According to HSE06+D3(BJ), SnZr3Se8 (space group R-3m) has a highest Γ-point phonon frequency of the simulation cell of 272.0 cm^-1 and an alloy formation enthalpy from the R-3m parent compounds SnSe2 and ZrSe2 of 46.89 meV/atom.